Computed values

With r2SCAN meta-GGA, we obtain for Co7NiP4 [Pm] a formation energy of -0.4 eV/atom.
Calculations on Li3AgCl4 [Pmn21] with r2SCAN meta-GGA yield a formation energy of -1.7 eV/atom.